First-principles data

Rh(111) carrying one adatom, reaction Rh(hfac)2* → Rh(hfac)2(g) at the added Rh atom (originally bonded to 3 Rh), cell area 1.55 nm² / rev-vdW-DF2//r2SCAN+rVV10 (remark: not checked against measurements; crowded by its periodic images; its electronic state is in doubt; r2SCAN+rVV10's magnetism here may be an artefact) / desorption energy of the etch product: 4.01 eV